Calculated properties

Q: What does r2SCAN meta-GGA give for CaAu12 (I4/mmm)?
A: The ΔE_f is -0.18 eV per atom.

Task: estimate the HSE06+D3 result for Cd2Zn2Te3Se (C2).
Answer: ΔE_f -0.56 eV per atom

Q: What does r2SCAN meta-GGA give for Sn2Ge2O7 (C2)?
A: The ΔE_f is -1.66 eV per atom.

Q: What does HSE06 hybrid DFT give for Be2GeSiP4 (I-4)?
A: The ΔE_f is -0.40 eV per atom.

Q: What does r2SCAN meta-GGA give for RuZn4 (I4/m)?
A: The ΔE_f is -0.09 eV per atom.

Task: estimate the r2SCAN meta-GGA result for TaGa (Pnma).
Answer: ΔE_f -0.25 eV per atom

Task: estimate the r2SCANh result for BaSrO2 (R-3m).
Answer: ΔE_f -2.84 eV per atom

Q: What does r2SCAN meta-GGA give for EuRh2B2N (I4/mmm)?
A: The ΔE_f is -0.94 eV per atom.